DFT results

Q: What does vdW-DF2 give for the (10-10) surface of titanium lead oxide Ti6Pb2O (space group P-3m1, no. 164) (5.1 Å film)?
A: The DOS within ~0.2 eV of EF is 1.426 states/eV per atom.

Q: What does DFT (LDA) give for the (001) surface of Nb-W compound Nb2W (space group I4/mmm, no. 139) (19.4 Å film)?
A: The DOS within ~0.2 eV of EF is 1.072 states/eV per atom.

Task: estimate the hybrid DFT (HSE06) result for the (010) surface of hafnium zirconium cobalt silicide HfZrCoSi2 (space group C2/m, no. 12) (7.7 Å film).
Answer: DOS within ~0.2 eV of EF 0.514 states/eV per atom

Q: What does DFT-PBEsol give for a (100) film of Ti-Pd-Al compound Ti3PdAl2 (about 10 Å thick ({110} on the underlying tetragonal axes))?
A: The DOS within ~0.2 eV of EF is 1.271 states/eV per atom.

Task: estimate the hybrid DFT (HSE06) result for the (100) surface of Fe-Co compound FeCo8 (space group I4/mmm, no. 139) (3.7 Å film) (remark: doubtful: the run may have ended in a false, metastable or unconverged electronic or spin state).
Answer: DOS within ~0.2 eV of EF 0.190 states/eV per atom, spin polarisation of the electronic states near the Fermi level -10.57 % and largest atomic spin magnetic moment 3.159 μB

Task: estimate the DFT (r2SCAN) result for the (101) surface of Ca-Pd-Sn compound CaPd4Sn2 (space group I4/mcm, no. 140) (14.5 Å film).
Answer: DOS within ~0.2 eV of EF 0.375 states/eV per atom

Q: What does DFT (r2SCAN) give for the (101) surface of Fe-Pt-Pd compound Fe3Pt2Pd (space group P4/mmm, no. 123) (10.4 Å film)?
A: The DOS within ~0.2 eV of EF is 0.666 states/eV per atom, the spin polarisation of the electronic states near the Fermi level is -50.72 % and the largest atomic spin magnetic moment is 3.257 μB.

Task: estimate the DFT-PBEsol result for the (100) surface of Mg-Rh-Cu compound Mg4RhCu (space group I422, no. 97) (12.6 Å film).
Answer: DOS within ~0.2 eV of EF 0.446 states/eV per atom

Task: estimate the N12 result for a sheet of SnAsSe3 (space group R3m, no. 160) (2 layers).
Answer: DOS within ~0.2 eV of EF 0.533 states/eV per atom

Q: What does optB88-vdW give for the (100) surface of Ta-Pt compound Ta8Pt (space group I4/mmm, no. 139) (14.4 Å film)?
A: The DOS within ~0.2 eV of EF is 0.933 states/eV per atom.

Task: estimate the AM05 result for the (100) surface of strontium gold silver germanide SrAu2AgGe (space group Imm2, no. 44) (8.8 Å film).
Answer: DOS within ~0.2 eV of EF 0.378 states/eV per atom

Q: What does DFT-PBEsol give for the (010) surface of magnesium palladium fluoride MgPdF4 (space group Cmmm, no. 65) (10.0 Å film)?
A: The DOS within ~0.2 eV of EF is 0.757 states/eV per atom.

Q: What does N12 give for the (10-10) surface of Rh-In compound RhIn2 (space group P-62m, no. 189) (6.4 Å film) (remark: doubtful)?
A: The DOS within ~0.2 eV of EF is 0.732 states/eV per atom.

Q: What does mBEEF give for the (001) surface of palladium phosphide Pd4P (space group I41/a, no. 88) (8.3 Å film)?
A: The DOS within ~0.2 eV of EF is 0.442 states/eV per atom.

Q: What does DFT-PBEsol give for a (10-11) film of Nb-Ni compound Nb6Ni7 (about 8 Å thick, with Ta for the outermost Nb)?
A: The DOS within ~0.2 eV of EF is 1.134 states/eV per atom.

Q: What does DFT (r2SCAN) give for the (001) surface of nickel silicide Ni3Si4 (space group C2/m, no. 12) (4.5 Å film)?
A: The DOS within ~0.2 eV of EF is 0.570 states/eV per atom.